First-principles data

Within r²SCAN, CaPN (space group P21/m) is found to have a volume per atom of 16.6 Å^3/atom.
CuAgZnGeS4 (space group I-4) was studied in GAM, where its Debye temperature from elastic constants equals 292.5 K.
Within MS-PBEl, PdCu7 (space group Fm-3m) is found to have a density of electronic states g(E) within roughly 0.2 eV on either side of the Fermi level of 0.293 states/eV per atom.
Within GGA-PBEsol, SnC (tin carbide) (space group P42/mnm) (remark: doubtful) is found to have a static dielectric constant κ of 13.1.
Within GGA-PBEsol, Al3P2As (space group Imm2) (+1.5% biaxial strain in the (100) plane) is found to have a maximum first-shell P–neighbour separation r_max of 2.396 Å and a (100) out-of-plane strain of -0.908 %.
Pb2CdSe2Te (space group P3m1) was studied in BEEF-vdW, where its direction-averaged hole mass mh (harmonic mean) equals 0.653 mₑ, its Voigt–Reuss–Hill shear modulus equals 15.99 GPa, its Young's modulus E in the Hill approximation equals 42.73 GPa, its single-crystal elastic constant C11 equals 63.03 GPa and its single-crystal elastic constant C12 equals 33.69 GPa.
BaCuInSn (space group R3m) was studied in GGA-PBEsol, where its ρ(300 K) equals 39.8 μΩ cm.
Rh3Al5 (space group P4mm) was studied in GGA-PBEsol, where its volume per atom equals 14.6 Å^3/atom.